Sr<sub>2</sub>ScNbO<sub>6</sub> [P4/mcc] was studied in r²SCAN, where its formation energy per atom equals -3.44 eV per atom.

BiPb<sub>2</sub>TaO<sub>6</sub> [I4/m] was studied in r²SCAN, where its min. optical phonon freq. at Γ (imag. as negative) equals -128.0 cm-1.

Na<sub>4</sub>UO<sub>5</sub> [I4/m] (under uniaxial strain of +0.75% in the [001] direction) was studied in r²SCAN, where its mean atomic volume equals 13.0 Å³/atom.

Within r2SCAN+D3(BJ), Ge8H19AlCl2N2 [No. 4] (remark: doubtful) is found to have a CBM effective mass of 1.70 m_0.

Within LDA, Ge<sub>5</sub>C<sub>3</sub> [P-43m] is found to have a formation energy per atom of 0.63 eV per atom.

C<sub>3</sub>Cl<sub>6</sub> [P-1] was studied in HSE06+D3(BJ), where its calculated smallest valence-to-conduction band gap at the same k-point equals 4.543 eV.

Fe<sub>3</sub>Cu [Cmcm] was studied in HSE06, where its net magnetization equals 2.12 Bohr magnetons per atom.

BaVMnP<sub>2</sub> [I-4m2] (biaxial ε<sub>∥</sub> = -0.75%, (001) plane) was studied in r²SCAN (remark: doubtful), where its calculated bandgap energy equals 0.00 eV.

GeH<sub>2</sub>F<sub>2</sub> [C2/m] was studied in MS0, where its CBM effective mass equals 0.95 m_0.

Cd<sub>3</sub>PbSe<sub>4</sub> [Pm-3m] (at the lattice parameters of Cd<sub>3</sub>PbS<sub>4</sub>) was studied in HSE06, where its calculated bandgap energy equals 0.00 eV.

Measurements on unstrained PbS (Fm-3m) find a band gap of 0.41 eV (bulk). galena (PbS) [Fm-3m] (-0.5% biaxial strain in the (110) plane) was studied in GW (G0W0 from PBE), where its calculated bandgap energy equals 0.70 eV.

TiNb<sub>3</sub>Co<sub>7</sub>Cu [R3m] was studied in MACE-MPA-0 (machine-learned potential), where its formation energy per atom equals -0.16 eV per atom.